Relaxed structures from a DFT study of Ga on Al's site near the interface of amorphous Al2O3 on amorphous InGa3Zn2O8

They can include metastable forms and reference structures, such as a clean host or a free molecule. Learned potentials proposed many of the starting structures, and made any amorphous part.

A periodic cell (Al51Ga31In10O158Zn20, charge -1, net moment 1 μB), relaxed in HSE06:
270
Lattice="11 0 0 0 11 0 0 0 25.3497" pbc="T T T"
Ga 8.37 3.949 0.21
O 7.867 9.367 0.2
O 0.278 9.9 0.255
In 2.52 3.901 0.405
Zn 7.552 0.318 0.7
Zn 3.585 0.685 0.672
O 5.595 7.189 0.666
Ga 5.534 5.24 0.941
Ga 9.58 9.086 0.912
Ga 3.44 7.34 0.975
O 3.678 5.47 1.106
O 8.948 5.504 1.117
O 5.775 3.192 1.183
In 10.981 6.192 1.241
O 1.511 7.72 1.164
O 8.984 2.866 1.574
O 0.333 0.985 1.724
O 2.964 2.305 1.664
Zn 10.931 2.873 1.653
O 3.278 10.113 1.724
Zn 1.429 9.706 1.879
O 8.976 10.55 2.114
O 6.276 0.361 2.175
O 0.756 4.477 2.319
O 9.87 7.806 2.311
Ga 6.04 2.106 2.604
Zn 8.296 6.417 2.747
O 3.933 7.817 2.741
O 5.983 5.527 2.769
Ga 10.274 0.387 3.135
O 7.238 8.015 3.055
Zn 8.714 3.659 3.277
Ga 5.613 7.3 3.326
Ga 3.845 9.879 3.439
Ga 2.824 2.028 3.452
In 7.282 10.018 3.461
O 0.369 9.845 3.58
O 4.649 2.549 3.846
O 0.939 6.734 3.849
O 7.283 2.459 3.912
Zn 4.773 4.588 3.903
Ga 10.703 8.086 3.951
O 2.863 0.358 4.116
Ga 1.26 4.823 4.064
O 9.994 1.871 4.249
O 8.697 5.251 4.274
Zn 2.79 7.143 4.279
O 5.415 9.746 4.367
O 1.756 2.966 4.565
O 3.095 5.226 4.645
O 8.646 10.69 4.911
O 2.957 8.918 5
O 5.152 7.217 5.146
Zn 1.599 10.34 5.111
Ga 8.296 1.53 5.193
Ga 5.463 2.461 5.561
O 5.898 4.265 5.605
O 10.03 8.03 5.626
O 0.515 4.716 5.801
Zn 10.692 2.921 5.862
Ga 4.614 8.849 5.954
O 6.63 1.148 6.075
In 7.812 4.99 6.177
Zn 4.815 5.86 6.418
O 8.735 2.875 6.475
In 2.426 3.882 6.525
Zn 10.747 6.349 6.586
O 4.031 2.449 6.732
In 9.117 9.59 6.69
O 0.597 10.303 6.705
O 4.54 10.441 6.972
O 7.093 9.176 7.21
O 0.944 2.492 7.438
Ga 6.313 10.825 7.364
O 9.178 5.741 7.454
O 1.311 7.077 7.501
Zn 1.506 0.633 7.75
O 3.627 5.101 7.733
O 6.32 6.003 7.656
O 4.23 8.046 7.759
Ga 0.856 8.774 7.804
O 8.848 0.277 8.064
Ga 4.437 1.928 8.442
In 8.037 2.236 8.468
O 10.109 8.899 8.499
Ga 3.87 9.784 8.647
O 6.122 1.173 8.68
Zn 2.889 6.72 8.686
In 6.189 7.827 8.764
O 3.148 0.733 8.877
O 2.06 9.498 8.94
Ga 5.461 4.837 8.958
O 7.13 3.999 9.126
Ga 0.37 2.748 9.22
Zn 8.783 5.14 9.221
O 9.646 3.227 9.515
O 5.48 9.699 9.62
O 0.261 0.879 9.701
O 4.496 3.3 9.655
O 1.635 3.962 9.812
Ga 9.6 10.932 9.764
Ga 9.497 7.928 9.932
O 4.872 6.308 9.965
O 7.781 7.323 9.986
O 10.079 6.25 10.343
Zn 1.928 0.043 10.355
Zn 6.301 0.243 10.551
O 8.221 0.999 10.565
O 2.162 6.933 10.652
Ga 3.09 3.354 10.827
O 9.794 9.484 11.012
In 0.764 5.428 11.121
O 2.981 9.823 11.37
O 2.463 1.763 11.54
In 9.131 2.591 11.646
Zn 7.832 6.312 11.744
Ga 4.422 6.379 11.758
O 0.01 3.511 11.919
Ga 2.209 8.301 11.923
O 3.562 4.672 12.049
O 5.343 1.02 12.074
O 8.245 4.464 12.19
O 6.07 6.903 12.428
Zn 3.685 0.182 12.534
Ga 1.095 1.564 12.82
O 10.307 1.128 12.867
Ga 9.853 9.1 12.856
O 3.501 7.473 13.004
O 8.502 7.836 12.989
O 0.646 8.358 13.025
O 0.627 5.702 13.224
Ga 6.199 1.855 13.423
O 1.986 0.094 13.544
O 8.038 2.119 13.642
Ga 6.741 8.234 13.554
O 5.993 3.664 13.696
Ga 0.037 4.059 13.706
Zn 4.12 4.146 13.783
O 6.579 10.027 13.808
Al 7.807 4.088 13.855
O 1.358 2.848 14.087
Al 0.721 7.068 14.275
O 9.718 10.027 14.445
Ga 9.454 0.952 14.595
O 9.5 4.066 14.678
O 7.496 5.607 14.82
Al 3.753 7.497 14.839
O 4.225 5.708 15.044
O 5.536 1.359 15.136
O 5.789 7.616 15.116
O 3.388 9.3 15.109
Al 2.033 10.482 15.165
O 2.103 6.774 15.271
O 10.353 7.275 15.333
Al 6.499 10.842 15.335
O 3.331 3.435 15.53
Al 5.89 5.798 15.655
Al 8.795 6.48 15.74
O 8.089 0.38 15.927
O 10.565 1.925 15.897
Al 1.481 2.519 15.866
Al 2.587 5.127 15.907
Al 9.98 8.991 15.938
O 0.704 9.658 16.05
O 2.319 0.965 16.066
O 8.307 8.206 16.11
Al 4.83 2.698 16.182
O 0.9 4.282 16.156
Al 9.865 3.569 16.435
O 5.86 4.126 16.503
O 5.775 9.803 16.535
Al 4.109 9.363 16.744
Al 6.633 8.215 16.753
O 8.158 2.876 16.988
O 9.039 5.191 16.968
O 4.1 7.652 17.016
O 6.734 6.377 17.201
Al 7.377 4.425 17.384
Al 8.053 1.212 17.495
O 2.717 5.321 17.645
O 2.948 10.201 17.645
O 4.397 1.94 17.674
O 1.632 2.531 17.826
Al 1.199 9.624 17.782
Al 2.768 1.026 17.931
O 10.277 9.116 18.12
O 10.393 3.466 18.238
Al 1.253 4.356 18.23
Al 2.95 6.992 18.167
O 1.486 7.963 18.242
O 6.628 0.612 18.343
O 9.46 0.822 18.49
O 6.932 8.539 18.479
O 0.975 0.202 18.607
Al 0.023 1.811 18.569
O 0.198 5.747 18.572
Al 7.337 6.839 18.95
Al 9.555 5.072 18.967
Al 10.838 7.442 18.962
O 7.591 4.789 19.103
O 9.079 6.874 19.111
Al 5.229 1.546 19.22
Al 9.562 10.257 19.348
Al 6.47 10.058 19.409
O 4.806 9.359 19.641
O 3.494 0.926 19.676
O 3.553 6.822 19.794
O 1.945 4.269 20.037
O 6.054 2.908 20.131
O 6.046 6.444 20.104
O 8.067 10.095 20.223
O 0.559 1.89 20.28
Al 1.076 0.147 20.491
Al 6.226 4.7 20.526
O 5.814 0.462 20.63
Al 4.996 7.84 20.638
O 2.186 9.737 20.589
O 9.874 4.707 20.685
O 0.282 7.49 20.678
Al 3.861 10.457 20.68
Al 3.019 5.49 20.794
O 10.531 10.323 20.784
Al 1.399 3.059 21.22
O 4.444 4.589 21.366
Al 6.663 1.819 21.481
Al 0.144 5.823 21.537
Al 1.821 8.147 21.531
O 6.349 8.619 21.572
O 1.904 6.256 21.922
O 3.685 8.237 21.881
Al 7.708 9.588 21.885
O 8.336 2.353 21.968
O 7.267 4.88 22.029
Al 8.951 4.222 22.141
O 2.765 2.452 22.236
O 1.102 0.384 22.284
O 0.52 4.003 22.389
O 4.002 10.944 22.476
Al 4.212 3.388 22.646
Al 10.716 10.174 22.597
O 9.186 9.06 22.716
O 7.197 0.112 22.84
O 5.703 2.456 22.835
O 9.873 6.038 22.767
Al 2.568 0.833 23.038
O 0.9 8.818 23.03
Al 6.647 5.778 23.432
O 5.082 6.409 23.373
Al 8.527 1.374 23.458
Al 9.33 7.477 23.542
Al 4.293 7.926 23.476
Al 5.464 10.822 23.509
O 10.024 0.483 23.863
O 9.323 3.77 23.926
O 7.654 7.121 24.014
Al 0.089 3.977 24.058
O 5.468 9.158 24.119
O 4.101 3.49 24.402
O 2.964 8.031 24.625
O 2.153 0.567 24.689
Al 5.758 2.596 24.759
O 6.692 4.598 24.817
Al 1.128 8.392 24.773
O 5.162 0.871 24.888
O 7.574 1.913 24.854
O 0.966 5.159 25.002
O 10.341 7.71 24.979
Al 6.654 8.203 25.043
O 0.558 2.599 25.054
Al 0.441 0.757 25.212

A periodic cell (Al103Ga61In20O316Zn40), relaxed in HSE06:
540
Lattice="11 11 0 -11 11 0 0 0 25.3497" pbc="T T T"
Ga -2.631 3.934 0.215
O -3.14 9.362 0.219
O 7.861 9.359 0.223
Ga -2.636 14.936 0.221
O 0.271 9.9 0.273
O 0.274 20.896 0.271
In 2.528 3.893 0.395
In 2.526 14.899 0.399
O -5.39 7.192 0.705
O 5.608 7.189 0.708
Zn -3.481 11.302 0.694
Zn 7.531 11.304 0.695
Zn -7.413 11.683 0.671
Zn 3.58 11.685 0.667
Ga -1.423 9.084 0.921
Ga -5.463 16.238 0.944
Ga 5.539 16.241 0.945
Ga -1.422 20.081 0.923
Ga 3.431 7.33 0.98
Ga 3.437 18.333 0.982
O -2.059 5.49 1.139
O 3.68 5.462 1.115
O -2.062 16.49 1.147
O 3.682 16.465 1.118
In -0.03 6.188 1.231
O 1.505 7.715 1.173
O -5.22 14.184 1.193
O 5.782 14.187 1.194
In -0.031 17.188 1.234
O 1.508 18.712 1.175
O -2.018 2.857 1.591
O -2.023 13.859 1.598
O 0.336 0.992 1.728
Zn -0.068 2.88 1.65
O -7.724 10.125 1.746
O 3.272 10.128 1.743
O 0.332 11.993 1.729
O -8.037 13.306 1.672
O 2.961 13.307 1.67
Zn -0.074 13.881 1.653
Zn -9.567 9.693 1.883
Zn 1.431 9.691 1.883
O -2.03 10.539 2.14
O 8.975 10.539 2.139
O -4.727 11.354 2.194
O 6.279 11.357 2.191
O 0.728 4.486 2.345
O -1.131 7.798 2.321
O 0.731 15.485 2.342
O -1.13 18.798 2.326
Ga -4.959 13.1 2.613
Ga 6.041 13.101 2.611
O 3.921 7.82 2.745
O -5.018 5.518 2.782
Zn -2.704 6.417 2.759
O -7.075 7.818 2.751
O -5.019 16.515 2.78
Zn -2.703 17.414 2.771
O -3.759 8.003 3.103
O 7.24 8.003 3.099
Ga -0.72 11.387 3.126
Ga 10.283 11.387 3.126
Zn -2.316 3.674 3.268
Ga -5.394 7.294 3.321
Ga 5.604 7.293 3.308
Zn -2.321 14.674 3.277
Ga -7.157 9.886 3.457
Ga 3.841 9.888 3.453
In -3.72 10.01 3.471
In 7.281 10.009 3.468
Ga -8.18 13.026 3.456
Ga 2.82 13.026 3.454
O 0.366 9.843 3.585
O 0.369 20.844 3.588
O 0.943 6.738 3.894
O -3.724 13.447 3.937
O -6.352 13.547 3.856
O 4.648 13.548 3.853
O 7.277 13.453 3.934
Zn -6.233 15.582 3.904
Zn 4.766 15.585 3.904
O 0.941 17.738 3.895
Ga -0.298 8.086 3.957
Ga -0.297 19.088 3.961
Ga 1.254 4.827 4.077
O -8.138 11.365 4.139
O 2.861 11.367 4.138
Ga 1.252 15.828 4.076
O -0.999 1.833 4.28
O -2.311 5.242 4.294
Zn 2.798 7.143 4.292
O -1.001 12.832 4.283
O -2.315 16.239 4.308
Zn 2.797 18.142 4.292
O -5.588 9.752 4.387
O 5.411 9.759 4.381
O 1.755 2.963 4.575
O 1.753 13.963 4.573
O 3.096 5.216 4.662
O 3.094 16.216 4.661
O 8.611 10.675 4.95
O -8.052 8.922 5.013
O 2.948 8.925 5.01
O -2.391 10.673 4.955
O -5.872 7.215 5.148
O 5.124 7.221 5.136
Zn -9.409 10.343 5.116
Zn 1.588 10.344 5.111
Ga -2.702 12.518 5.211
Ga 8.299 12.519 5.203
O -0.977 8.028 5.631
Ga -5.529 13.459 5.562
Ga 5.472 13.461 5.558
O -5.099 15.263 5.618
O 5.896 15.267 5.617
O -0.974 19.03 5.636
O 0.517 4.702 5.82
O 0.515 15.702 5.818
Zn -0.302 2.909 5.864
Zn -0.305 13.91 5.864
Ga -6.398 8.847 5.963
Ga 4.604 8.851 5.956
O -4.368 12.16 6.114
O 6.636 12.164 6.113
In -3.2 4.981 6.189
In -3.197 15.975 6.212
Zn 4.805 5.864 6.407
Zn 4.796 16.864 6.425
O -2.255 2.861 6.488
In 2.431 3.869 6.521
O -2.251 13.852 6.501
In 2.431 14.869 6.514
Zn -0.26 6.343 6.581
Zn -0.257 17.342 6.587
In -1.891 9.578 6.707
In 9.111 9.58 6.704
O 0.573 10.303 6.697
O -6.96 13.449 6.739
O 4.041 13.453 6.735
O 0.581 21.302 6.706
O -6.468 10.437 6.985
O 4.535 10.441 6.978
O -3.91 9.178 7.239
O 7.092 9.181 7.23
O 0.953 2.478 7.449
Ga -4.7 10.82 7.376
Ga 6.301 10.822 7.374
O -1.829 5.731 7.453
O 1.317 7.071 7.479
O 0.955 13.479 7.451
O -1.816 16.724 7.47
O 1.31 18.075 7.492
O -4.694 17.019 7.648
O 3.625 5.096 7.729
O -4.7 6.006 7.664
O 3.605 16.096 7.735
O -6.785 8.043 7.777
O 4.221 8.05 7.771
Ga 0.85 8.762 7.783
Zn -9.503 11.61 7.776
Zn 1.494 11.605 7.77
Ga 0.851 19.767 7.796
O -2.139 11.263 8.097
O 8.861 11.267 8.083
Ga -6.559 12.925 8.447
Ga 4.438 12.929 8.443
O -0.892 8.852 8.472
In -2.957 13.216 8.493
In 8.038 13.22 8.47
O -0.893 19.874 8.492
Zn 2.881 6.714 8.683
Ga -7.139 9.781 8.66
Ga 3.862 9.786 8.654
O -4.878 12.166 8.697
O 6.122 12.173 8.693
Zn 2.858 17.698 8.71
In -4.832 7.825 8.78
In 6.178 7.828 8.773
O -8.959 9.525 8.924
O 2.039 9.532 8.904
O -7.85 11.738 8.886
O 3.151 11.738 8.876
Ga -5.551 15.837 8.939
O -3.875 14.995 9.047
Ga 5.45 15.835 8.959
O -3.879 3.988 9.087
Ga 0.372 2.746 9.227
Zn -2.224 5.129 9.222
Ga 0.37 13.746 9.221
Zn -2.216 16.13 9.24
O -1.356 3.217 9.509
O -1.348 14.223 9.544
O -5.528 9.701 9.631
O 5.48 9.707 9.615
O 4.48 14.305 9.65
O 0.263 0.878 9.704
O 0.259 11.88 9.706
O -6.504 14.303 9.651
O 1.633 3.96 9.812
Ga 9.603 10.938 9.782
Ga -1.405 10.954 9.803
Ga -1.513 7.921 9.919
O 1.597 14.959 9.862
Ga -1.503 18.919 9.935
O -6.143 6.299 9.975
O 4.87 6.3 9.964
O -3.229 7.321 9.98
O -3.222 18.324 9.975
O -0.939 6.243 10.339
Zn -9.061 11.056 10.375
Zn 1.937 11.053 10.361
O -0.941 17.242 10.379
O 2.125 6.938 10.619
Zn -4.706 11.247 10.565
Zn 6.295 11.245 10.559
O -2.782 12.025 10.573
O 8.223 12.005 10.565
O 2.097 17.909 10.647
Ga 3.09 3.353 10.829
Ga 3.079 14.353 10.835
O -1.213 9.482 10.992
O -1.205 20.485 11.002
In 0.751 5.427 11.123
In 0.718 16.399 11.212
O 2.995 9.805 11.334
O -8.025 9.801 11.36
O -8.542 12.76 11.531
O 2.449 12.751 11.515
In -1.861 2.59 11.659
Zn -3.15 6.317 11.749
In -1.839 13.603 11.693
Zn -3.16 17.316 11.747
Ga 4.446 6.367 11.764
Ga 4.445 17.36 11.778
O 0.004 3.525 11.916
Ga 2.21 8.291 11.905
Ga 2.201 19.274 11.911
O 3.571 4.667 12.044
O -5.665 12.014 12.08
O 5.335 12.018 12.07
O -0.016 14.547 12.079
O -2.807 15.454 12.146
O 3.57 15.661 12.051
O -2.765 4.46 12.172
O -4.914 6.898 12.428
O 6.08 6.918 12.417
Zn 3.687 11.155 12.532
Zn -7.299 11.135 12.551
Ga 1.109 1.55 12.83
O -0.697 12.059 12.822
Ga 1.08 12.537 12.8
O -0.681 1.125 12.851
Ga -1.139 9.111 12.85
Ga -1.139 20.099 12.855
O 3.502 7.464 12.982
O -2.492 7.848 12.967
O 0.646 8.355 13.001
O 3.505 18.465 12.991
O -2.495 18.847 12.969
O 0.634 19.327 13.005
O 0.634 5.705 13.217
O 0.662 16.649 13.31
Ga 6.2 12.849 13.42
Ga -4.797 12.855 13.425
O -9.003 11.077 13.54
O 1.987 11.061 13.515
Ga -4.25 8.231 13.559
Ga 6.749 8.245 13.551
O -2.955 13.101 13.622
O 8.042 13.113 13.62
Ga 0.052 4.062 13.715
O -4.993 14.663 13.697
O 5.996 14.659 13.682
Al -3.195 4.093 13.845
Zn 4.131 4.141 13.783
O -4.428 10.024 13.801
O 6.584 10.04 13.797
Al -3.162 15.091 13.837
Al 0.153 15.062 13.848
Zn 4.123 15.133 13.787
O 1.379 13.795 14.046
O 1.372 2.846 14.075
Al 0.724 7.073 14.268
Al 0.72 18.066 14.29
O -1.277 10.02 14.445
O 9.729 10.034 14.435
Ga -1.543 11.941 14.584
Ga 9.46 11.954 14.59
O -1.458 15.02 14.601
O -1.502 4.065 14.663
O -3.506 5.611 14.809
Al -7.24 7.504 14.836
Al 3.761 7.494 14.825
O -3.48 16.61 14.8
O 4.235 5.709 15.029
O 4.217 16.707 15.031
O -5.213 7.614 15.112
O 5.797 7.616 15.101
O -7.594 9.307 15.105
O 3.399 9.296 15.091
Al 2.04 10.473 15.147
O -5.464 12.355 15.13
O 5.541 12.361 15.13
Al -8.953 10.483 15.174
O 2.111 6.777 15.256
O -0.646 7.273 15.323
Al -4.505 10.836 15.332
Al 6.506 10.845 15.332
O 2.111 17.814 15.283
O -0.651 18.291 15.338
O 3.337 3.439 15.524
O 3.327 14.433 15.524
Al -5.094 16.794 15.634
Al -5.115 5.798 15.651
Al -2.204 6.479 15.736
Al -2.21 17.501 15.746
Al 1.513 13.514 15.821
O -0.432 1.929 15.877
Al 1.488 2.524 15.861
Al 2.59 5.13 15.899
Al -1.014 8.987 15.942
O -2.912 11.376 15.915
O 8.096 11.384 15.921
O -0.426 12.909 15.878
O 0.853 15.297 15.881
Al 2.554 16.135 15.866
Al -1.018 20.006 15.941
O 0.716 9.647 16.035
O 2.333 11.954 16.049
O 0.707 20.667 16.047
O 0.9 4.285 16.129
O -2.692 8.204 16.101
O -8.672 11.973 16.059
O -2.698 19.229 16.096
Al -6.164 13.701 16.178
Al 4.831 13.7 16.18
Al -1.133 3.57 16.428
Al -1.131 14.568 16.383
O -5.221 9.798 16.537
O 5.779 9.806 16.526
O -5.128 15.129 16.49
O 5.86 15.129 16.495
Al 6.631 8.219 16.745
Al 4.113 9.36 16.73
Al -4.361 8.213 16.754
Al -6.887 9.354 16.752
O -1.944 16.186 16.937
O -2.841 2.878 16.98
O -1.958 5.191 16.959
O -6.903 7.641 17.017
O 4.111 7.651 17.009
O -2.826 13.874 16.966
O -4.263 6.376 17.196
O -4.242 17.379 17.177
Al -3.622 4.428 17.38
Al -3.609 15.422 17.366
Al -2.944 12.212 17.48
Al 8.058 12.216 17.491
O 2.716 5.324 17.637
O -8.052 10.203 17.636
O 2.961 10.198 17.639
O 2.651 16.303 17.61
O -6.597 12.947 17.671
O 4.399 12.944 17.67
O 1.634 2.537 17.819
Al 1.211 9.625 17.768
O 1.639 13.573 17.768
Al 1.198 20.629 17.78
Al -8.227 12.031 17.928
Al 2.773 12.027 17.914
O -0.716 9.122 18.104
O -0.724 20.123 18.114
O -0.603 3.468 18.23
Al 1.261 4.357 18.236
Al 2.959 6.993 18.164
O 1.493 7.965 18.239
O -0.576 14.481 18.196
Al 2.932 17.974 18.151
O 1.481 18.964 18.238
O -4.365 11.618 18.339
O 6.63 11.617 18.338
Al 1.275 15.34 18.342
O -4.065 8.538 18.48
O 6.931 8.538 18.472
O -1.534 11.824 18.475
O 9.462 11.825 18.49
Al 0.026 12.812 18.526
Al 0.026 1.814 18.573
O 0.204 5.747 18.574
O -10.02 11.205 18.609
O 0.996 11.22 18.575
O 0.214 16.74 18.598
Al -3.658 6.837 18.949
Al -3.659 17.838 18.936
Al -1.44 5.073 18.965
Al -0.155 7.444 18.958
Al -1.442 16.071 18.954
Al -0.16 18.446 18.959
O -3.405 4.792 19.1
O -1.914 6.877 19.103
O -3.397 15.787 19.085
O -1.914 17.872 19.082
Al -5.764 12.553 19.215
Al 5.23 12.552 19.218
Al -1.439 10.259 19.337
Al 9.56 10.259 19.348
Al -4.527 10.062 19.403
Al 6.473 10.064 19.395
O -6.193 9.362 19.637
O 4.817 9.361 19.649
O -7.499 11.932 19.67
O 3.493 11.933 19.669
O 3.561 6.821 19.791
O 3.55 17.799 19.774
O 1.954 4.268 20.039
O -4.951 6.446 20.105
O 6.055 6.443 20.095
O -4.94 13.912 20.133
O 6.051 13.915 20.135
O 1.974 15.251 20.068
O -2.931 10.095 20.22
O 8.062 10.085 20.223
O 0.575 12.905 20.239
O 0.563 1.892 20.282
Al -9.925 11.147 20.493
Al 1.086 11.158 20.468
Al -4.767 15.702 20.525
Al 6.234 15.704 20.53
Al -6.004 7.841 20.627
Al 5.002 7.839 20.638
O -8.807 9.741 20.598
O 2.193 9.746 20.588
O -5.184 11.465 20.628
O 5.814 11.468 20.628
O -1.125 4.709 20.685
O 0.284 7.499 20.676
Al -7.132 10.469 20.674
Al 3.869 10.467 20.677
O -1.128 15.708 20.677
O 0.275 18.501 20.678
Al 3.024 5.493 20.797
O -0.459 10.332 20.764
Al 3.031 16.498 20.82
O -0.471 21.323 20.785
Al 1.403 3.06 21.222
Al 1.396 14.038 21.242
O 4.451 4.597 21.377
O 4.455 15.601 21.392
Al 0.145 5.829 21.533
Al 1.824 8.152 21.528
Al -4.333 12.822 21.481
Al 6.663 12.823 21.482
Al 0.132 16.832 21.53
Al 1.815 19.15 21.533
O -4.658 8.621 21.577
O 6.347 8.6 21.598
O 1.903 6.258 21.92
O -7.318 8.202 21.878
O 3.686 8.226 21.884
Al -3.293 9.586 21.881
Al 7.704 9.579 21.886
O 1.888 17.252 21.923
O -3.728 4.882 22.035
O -2.659 13.353 21.976
O 8.337 13.351 21.975
O -3.73 15.881 22.032
Al -2.043 4.222 22.145
Al -2.043 15.221 22.145
O -8.232 13.449 22.24
O -9.902 11.383 22.288
O 1.099 11.411 22.264
O 2.771 13.452 22.252
O 0.52 4 22.391
O 0.5 14.985 22.391
O -6.997 10.937 22.478
O 4.005 10.941 22.479
Al -0.279 10.183 22.58
Al -6.784 14.384 22.647
Al -0.286 21.172 22.598
O -1.809 9.064 22.708
Al 4.22 14.386 22.656
O -1.816 20.058 22.721
O -1.12 6.041 22.769
O -3.799 11.106 22.846
O 7.198 11.103 22.848
O -5.293 13.451 22.84
O 5.708 13.452 22.845
O -1.13 17.036 22.767
O 0.906 8.834 23.032
Al -8.432 11.827 23.038
Al 2.568 11.826 23.036
O 0.898 19.816 23.038
Al -4.347 5.775 23.441
O -5.913 6.408 23.425
O 5.083 6.406 23.42
Al -4.351 16.773 23.439
Al -1.668 7.482 23.537
Al -6.709 7.923 23.479
Al 4.291 7.924 23.48
Al -5.533 10.816 23.509
Al 5.465 10.815 23.514
Al -2.472 12.365 23.462
Al 8.525 12.363 23.461
Al -1.673 18.475 23.545
O -1.674 3.776 23.935
O -0.969 11.482 23.864
O 10.025 11.479 23.873
O -1.68 14.778 23.941
O -3.341 7.121 24.021
O -3.344 18.113 24.031
Al 0.092 3.976 24.058
O -5.535 9.154 24.128
O 5.463 9.154 24.137
Al 0.085 14.973 24.063
O -6.894 14.48 24.407
O 4.108 14.484 24.414
O 2.961 8.03 24.634
O 2.963 19.031 24.635
O -8.846 11.562 24.693
O 2.147 11.557 24.687
O -4.304 4.594 24.828
Al 1.125 8.396 24.774
Al -5.236 13.591 24.762
Al 5.764 13.591 24.765
O -4.309 15.59 24.826
Al 1.127 19.389 24.779
O -5.825 11.861 24.899
O 5.171 11.863 24.901
O -3.418 12.909 24.864
O 7.581 12.91 24.863
O 0.969 5.152 25.013
O -0.661 7.711 24.982
Al -4.35 8.194 25.046
O 0.966 16.153 25.01
O -0.662 18.705 24.989
O 0.563 2.599 25.06
Al 6.649 8.193 25.052
O 0.56 13.598 25.064
Al 0.441 0.755 25.212
Al 0.437 11.755 25.214
